The reaction [C2H4S2]H* + MoCl5 → [C2H4S2]MoCl4* + HCl at a full inhibitor layer of 1,2-ethanedithiol (bound by ethanedithiol + NH2* → C2H5S2* + NH3; 3.4 per nm²), less one molecule per cell, on amorphous Si<sub>3</sub>N<sub>4</sub> with surface densities of 4.3 NH<sub>2</sub> and 4.3 NH per nm² (1.16 nm² supercell) was studied in HSE06-D3(BJ)//r2SCAN+rVV10 (remark: not checked against measurements; its edge-sharing tetrahedra may be unusually reactive; one patch of a glass that a learned potential made; the reference layer relaxed to a lower form; the slab has a lower form), where its ΔE‡ relative to the separated reactants equals -0.59 eV, its reaction barrier from the adsorbed state equals 0.84 eV, its reaction energy before product desorption, relative to the separated reactants equals -1.21 eV and its ΔE<sub>rxn</sub> (separated reactants → separated products) equals -0.96 eV.
The reaction [C4H9O3P]H* + RuO4 → [C4H9O3P]ORuO2(OH)* at a full inhibitor layer of butylphosphonic acid (bound by BuPO3H2 + OH* → PC4H10O3* + H2O; 3.4 per nm²), less one molecule per cell, on a-SiO<sub>2</sub> with an OH site density of 4.1 sites/nm² (1.45 nm² supercell) was studied in optB88-vdW//r2SCAN+rVV10 (remark: not checked against measurements; one patch of a glass that a learned potential made; the slab has a lower form), where its ΔE‡ relative to the separated reactants equals 0.38 eV, its reaction barrier from the adsorbed state equals 1.16 eV and its reaction energy before product desorption, relative to the separated reactants equals -1.27 eV.